{"formula": "CoSi2", "sg": "Fm-3m, #225", "case": "cleavage through a sheet of Re on Co sites in the (111) plane, fluorite (C1) structure, 2.05 Re atoms/nm², i.e. 1 per 4 primitive cells of the cleavage plane, no net charge in the cell, fracture between atomic planes separated by 1.53 Å, both surfaces terminated by Si", "xc": "r²SCAN+rVV10 on r²SCAN geometries", "remark": "not checked against measurements", "change in the rigid work of separation per Re atom (from the pure crystal's) [eV]": -0.50, "peak traction (in rigid separation, estimated at r2SCAN's peak opening) [GPa]": 30.3, "relative change in the peak traction (from the pure crystal's, estimated at r2SCAN's peak opening) [%]": -4.8}